monoclinic HfO2 [P21/c], Sn on Hf's site, charge +1, spin 1/2, about C1 symmetry, nucleus: O with 3 Hf at 2.03 to 2.16 Å, 2.82 Å from the atom with the most spin; PBEsol on HSE06 geometries; isotropic ¹⁷O hyperfine coupling a: -3.71 MHz; axial ¹⁷O hyperfine coupling b (A∥ = a + 2b): -10.5 MHz; quadrupole coupling eQVzz/h of ¹⁷O: -1.09 MHz; net spin on the atom (in its Voronoi cell): 0.067 electrons